{"formula": "Co5Ca3O10", "sg": "Cm, no. 8", "xc": "r²SCAN+U", "formation energy [eV/atom]": -1.84}
{"formula": "LuReMn", "sg": "Imma", "xc": "r²SCAN", "formation energy [eV/atom]": -0.21}
{"formula": "CaBe2N2", "sg": "P4/mbm", "xc": "HSE06", "formation energy [eV/atom]": -1.11}
{"formula": "Sn13Nb", "sg": "Amm2, no. 38", "xc": "r²SCAN", "formation energy [eV/atom]": 0.10}
{"formula": "RbNaF2", "sg": "P4/mmm", "xc": "r²SCAN", "formation energy [eV/atom]": -2.81}
{"formula": "CoTaP", "sg": "Pnma, no. 62", "xc": "LDA", "formation energy [eV/atom]": -0.98}
{"formula": "B2O3", "sg": "C2", "measured": "B2O3 (hexagonal, P3121): formation enthalpy = -1272.8 kJ/mol (298 K)", "xc": "r²SCAN", "formation energy [eV/atom]": -2.51}
{"formula": "CuP2 (copper diphosphide)", "sg": "Pca2_1, no. 29", "measured": "CuP2 (P21/c): formation enthalpy = -29 kcal/mol (298 K)", "xc": "HSE06", "formation energy [eV/atom]": -0.19}